First-principles data

| formula | system | theory | remark | result |
|---|---|---|---|---|
| gaseous Sn(acac)2 | name: bis(acetylacetonato)tin | G0W0@ωB97X-D3(BJ)//ωB97X-D3(BJ) | not checked against measurements | EB of occupied level 20 (numbered from the HOMO, degenerate levels grouped) 18.6 eV; EB of occupied level 21 (numbered from the HOMO, degenerate levels grouped) 19.2 eV; EB of occupied level 22 (numbered from the HOMO, degenerate levels grouped) 22.6 eV; EB of occupied level 23 (numbered from the HOMO, degenerate levels grouped) 23.9 eV; EB of occupied level 24 (numbered from the HOMO, degenerate levels grouped) 24.6 eV; EB of occupied level 25 (numbered from the HOMO, degenerate levels grouped) 31.2 eV |
| gaseous Zn(NHtBu)2 | name: bis(tert-butylamido)zinc | G0W0@ωB97X-D3(BJ)//ωB97X-D3(BJ) | not checked against measurements | EB of occupied level 20 (numbered from the HOMO, degenerate levels grouped) 18.1 eV; EB of occupied level 21 (numbered from the HOMO, degenerate levels grouped) 18.2 eV; EB of occupied level 22 (numbered from the HOMO, degenerate levels grouped) 22.2 eV; EB of occupied level 23 (numbered from the HOMO, degenerate levels grouped) 23.6 eV; EB of occupied level 24 (numbered from the HOMO, degenerate levels grouped) 26.8 eV |